compound & space group & case & theory & remark & result \\
\hline
Mo₃Se₄ & R3̄ & - & r2SCAN & - & magnetic moment per atom 0.0 Bohr magnetons per atom \\
GaZnTi₆ & Pm3̄ & - & r2SCAN & the magnetic order is undecided & site magnetic moment (max.) 0.36 μB; magnetic polarization J 0.00 T; modulus of the electron spin polarization P(EF) 0.00 %; energy of the lowest non-ferromagnetic order relative to the ferromagnetic state -3 meV per magnetic atom \\
Ge₄Te₃S & P2/c & (101̄)-oriented surface & r2SCAN+rVV10 & - & ionization energy 4.6 eV \\
Ag₁₆Be₇Ge₈VS₃₂ & C2 & - & r2SCANh & - & formation enthalpy -0.6 eV atom⁻¹ \\
Zn₃Pd & I4/mmm & - & r2SCAN & - & average volume per atom 14 Å³ per atom \\
Lu₂CaO₄ & Pnma & - & r2SCAN+rVV10 & - & formation enthalpy -3.7 eV atom⁻¹ \\
CaAg2Se2 & P-3m1 & (10-11) surface & r2SCAN+rVV10 & - & electron affinity Eea calculated with a semilocal XC functional 4.01 eV; ionisation potential from a semi-local functional 5.02 eV \\
InMoZr₂ & P4/mmm & - & r2SCAN & - & elongation of the crystal's equilibrium form 1; flatness of the minimum-surface-energy crystal shape 1.24; Wulff area ratio A_{hkl}/A_total for the dominant form 26 %; weighted surface energy of the Wulff shape 1.82 J/m²; formation energy of a 5 nm nanoparticle 0.014 eV atom⁻¹; ECS sphericity 0.95 \\